Computed values

Within r²SCAN, Fe3CoGa [R-3m] is found to have a rigidity modulus of 75 GPa and a Young's modulus of 195 GPa.
Experiment gives InP (F-43m) a surface energy of 0.86 J/m² ((110) face, fracture surface energy). The (331) surface of zinc-blende InP [F-43m] was studied in r2SCAN+rVV10 (remark: may be polar), where its surface energy per unit area equals 1.1 J m-2.